First-principles data

1. the reaction CN* → C* + N* on Al/Cu-terminated η2-CuAl(001) (axes b < c < a): rev-vdW-DF2 (remark: not checked against measurements) reaction energy for separately adsorbed reactants and products 0.90 eV
2. solution-phase reaction SiF$_2$(CH$_3$)(OSiH$_3$) + H$_3$PO$_4$ → SiF$_2$(CH$_3$)(OP(O)(OH)$_2$) + SiH$_3$(OH) (solvent: water), in pure water, 1 M undissociated molecules, continuum solvation only: ωB97M-V/C-PCM//B3LYP-D4 (remark: checked against only a few measurements) ΔG$_{rxn}$ at 25 °C 19.8 kJ mol⁻¹
3. GaN, substitutional germanium impurity at the gallium site complexed with a vacant nitrogen site (GeGa–VN), total spin moment of 1 μB in the +1 charge state and 0 μB in the 0 charge state: r2SCAN (remark: such energies were too low in their lab check) vertical optical transition energy for electron ionization at q = 0 1.01 eV, vertical optical emission energy, defect to valence band, charge 0 before capture 1.36 eV
4. Si$_{0.5}$Ge$_{0.5}$(100)-(2×1) fully H-terminated on the dimers, with 4.9 Cl per nm² on former H sites, recoil ejection of Cl from the surface, chlorine at the very top of the slab, attached through 1 Cl–Ge bond, recoiling perpendicularly outward, 0 K, 1.22 nm² cell: r2SCAN+rVV10 on r2SCAN geometries (remark: not checked against measurements) neutral Cl removal energy at frozen geometry 3.69 eV
5. Ni(PF3) adsorbed on Al-terminated NiAl(100): rev-vdW-DF2 (remark: this method missed its lab check) formation energy taking Ni(s), HF(g), PH$_3$(g) and H$_2$(g) as the reference states -3.43 eV
6. BH$_2$OC(CH$_3$)(CHC(CH$_3$)(O))* → BH$_2$* + acac* on Ni(111), acac: acetylacetonate: rev-vdW-DF2 (remark: this method missed its lab check; a lower, chelated state may have been missed) activation energy from the adsorbed reactant 0.83 eV
7. Ge, sulfur-vacancy complex (SGe–VGe), total spin moment of 0 μB in the 0 charge state and 1 μB in the -1 charge state: HSE06 + one-dimensional multiphonon theory (remark: the spin is unsure; depends on the cell's size; from an extrapolated curve; other routes probably dominate; such values missed their lab check badly, and real capture can be far faster) direct MPE electron capture cross section at 300 K (initial charge 0) 1.5e-20 cm², direct MPE electron capture cross section at 150 K (initial charge 0) 2.3e-24 cm², direct MPE electron capture cross section at 450 K (initial charge 0) 6.8e-19 cm², electron capture coefficient C$_n$ at 300 K by direct multiphonon capture, initial charge state 0 3.7e-13 cm³/s, activation energy of the electron capture cross-section near 300 K, charge state 0 0.28 eV
8. a-In–Ga–Zn–O with cation ratio In:Ga:Zn = 2:1:1, Ga atom (bonded to 4 O; 3.57 Å from the defect) at an O vacancy (charge +2; the missing O was bonded to 3 In and 1 Zn; nearest metals In at 2.2 Å, In at 2.4 Å, In at 2.4 Å, Zn at 2.9 Å and Ga at 3.5 Å): r2SCAN (remark: not checked against measurements; a learned potential made the glass; includes a lasting rearrangement of the glass; without the cell's charged background, about 0.2 eV higher per unit of positive charge; with the core hole its sign may differ) initial-state ΔBE(Ga 1s) vs. the Ga mean in the defect-free film -0.14 eV, ΔE$_B$(Ga 1s, initial state) with respect to the same site in the defect-free cell 0.14 eV